According to DFT-r2SCAN, B<sub>2</sub>O<sub>6</sub>SrY in R-3 has an average spin moment per O atom including induced moments of 0.17 Bohr magnetons. At the DFT-r2SCAN level, MnSc<sub>2</sub>Si<sub>2</sub> in C2/m shows an average spin moment per Mn atom including induced moments of 2.71 Bohr magnetons. At the r2SCAN+U level, EuIn<sub>2</sub>S<sub>2</sub>Se<sub>2</sub> in Cccm shows an average spin moment per Eu atom including induced moments of 6.98 Bohr magnetons. According to DFT-r2SCAN, AuNiV<sub>2</sub> in P4/mmm (remark: With all its spins parallel, the crystal lies 69 meV per spin above this order in r2SCAN, which is far less than in the model. So its spins don't follow the model, and none of these values can be relied on) has an average spin moment per V atom including induced moments of 1.77 Bohr magnetons.